Computed values

| crystal | symmetry | case | theory | remark | result |
|---|---|---|---|---|---|
| In2PAs | #115 | +1.5% uniaxial strain along [001] | GFN1-xTB (tight binding) | - | lowest optical phonon frequency at Γ (imaginary shown as negative) 34.76 1/cm |
| cubic antiperovskite Ba3NBi | - | - | GGA-PBEsol | - | lowest optical phonon frequency at Γ (imaginary shown as negative) -176.1 1/cm |
| calcium scandium niobium oxide (Ca2ScNbO6) | #123 | - | MACE-MPA-0+D3(BJ) (machine-learned potential) | - | lowest optical phonon frequency at Γ (imaginary shown as negative) -161.3 1/cm |
| VSe2 | - | sheet, +2% biaxial strain in its plane | GGA-PBEsol | - | lowest optical phonon frequency at Γ (imaginary shown as negative) 118.3 1/cm |
| gallium aluminum oxide (GaAl3O6) | #146 | - | GGA-PBE | - | lowest optical phonon frequency at Γ (imaginary shown as negative) 203.2 1/cm |
| MoPt2-type VPt2 | Immm | - | MACE-MPA-0 (machine-learned potential) | - | lowest optical phonon frequency at Γ (imaginary shown as negative) 84.71 1/cm |
| scandium indium oxide (ScInO3) | #161 | - | SevenNet-l3i5 (machine-learned potential) | - | lowest optical phonon frequency at Γ (imaginary shown as negative) 134.1 1/cm |
| Al5P3As2 | #160 | - | GGA-PBE | - | lowest optical phonon frequency at Γ (imaginary shown as negative) 56.69 1/cm; relative permittivity εr (electronic contribution, averaged over directions) 8.634; zero-frequency electronic refractive index (directional average) 2.938; birefringence (ne − no) 0.000 |
| rutile tin(IV) oxide | - | -1% biaxial strain in the (110) plane | DFT-LDA | - | lowest optical phonon frequency at Γ (imaginary shown as negative) 63.31 1/cm |
| In3GaN3As | P3m1 | +3% shear strain between [0001] and [11-20] | GFN1-xTB (tight binding) | - | lowest optical phonon frequency at Γ (imaginary shown as negative) 23.76 1/cm |
| calcium bismuth arsenide (Ca4BiAs) | #107 | at 0.5 GPa | PET-OMAD-S (machine-learned potential) | - | lowest optical phonon frequency at Γ (imaginary shown as negative) 69.57 1/cm |
| CuAl2 (copper dialuminide) | #139 | - | GGA-PBEsol | - | lowest optical phonon frequency at Γ (imaginary shown as negative) 168.8 1/cm |
| aluminum titanium tantalum oxide (AlTiTaO6) | #102 | - | GGA-PBE | - | lowest optical phonon frequency at Γ (imaginary shown as negative) -40.25 1/cm; relative permittivity εr (electronic contribution, averaged over directions) 5.779; zero-frequency electronic refractive index (directional average) 2.404 |
| Ta4W4SiCN4 | C222 | - | MACE-MPA-0 (machine-learned potential) | - | lowest optical phonon frequency at Γ (imaginary shown as negative) -58.63 1/cm |
| Sb2STe2 | #160 | +1% biaxial strain in the (0001) plane | DFT-LDA | - | lowest optical phonon frequency at Γ (imaginary shown as negative) 53.13 1/cm |
| Sr2NI | R-3m | - | SevenNet-0 (machine-learned potential) | - | lowest optical phonon frequency at Γ (imaginary shown as negative) 62.63 1/cm |
| Fe-Pt compound FePt2 | #139 | on the lattice of FeNi2 | r2SCAN meta-GGA | doubtful | lowest optical phonon frequency at Γ (imaginary shown as negative) 156.8 1/cm |
| TiO2-II | Pbcn | -0.5% uniaxial strain along [001] | SevenNet-l3i5+D3(BJ) (machine-learned potential) | - | lowest optical phonon frequency at Γ (imaginary shown as negative) 130.4 1/cm |
| NbSi3C2Ge2 | #156 | - | MACE-MPA-0 (machine-learned potential) | - | lowest optical phonon frequency at Γ (imaginary shown as negative) 42.04 1/cm |
| calcium titanium tin oxide (Ca2TiSnO6) | #87 | - | GGA-PBE | - | lowest optical phonon frequency at Γ (imaginary shown as negative) -139.2 1/cm |
| Nb-Fe compound NbFe3 | #225 | on the lattice of NbW3 | GGA-PBEsol | - | lowest optical phonon frequency at Γ (imaginary shown as negative) 119.6 1/cm |
| tetragonal zirconium oxide sulfide | - | -2% uniaxial strain along [110] | GGA-PBE | - | lowest optical phonon frequency at Γ (imaginary shown as negative) 160.0 1/cm |
| Al-Cu compound AlCu | #123 | -2.25% uniaxial strain along [110], other dimensions held | EAM (force field) | doubtful: it relaxed to a cell whose proportions differ from the given one's by over 8% | lowest optical phonon frequency at Γ (imaginary shown as negative) 245.1 1/cm |
| Bi5SbTe6 | #156 | - | GFN1-xTB (tight binding) | - | lowest optical phonon frequency at Γ (imaginary shown as negative) 15.45 1/cm |